DFT results

GGA-PBEsol run on P at the Σ9 symmetric tilt boundary with GB plane (221) and tilt axis [1-10] in bcc Mo, one solute per 0.89 nm² of boundary area (remark: the same calculation in r2SCAN missed its lab check) finished: segregation energy from a substitutional site in bulk Mo (negative if bound) (most stable site) = -2.01 eV